{"compound": "2H-SiC", "space_group": "P63mc, No. 186", "system": "started as wurtzite", "method": "PET-MAD-S 1.6 (machine-learned potential)", "relative energy vs. the P63mc polymorph [meV atom⁻¹]": 9.76}